First-principles data

Na2SnWO6 (R-3) / r²SCAN / reciprocal of the direction-averaged inverse hole effective mass: 3.132 m_e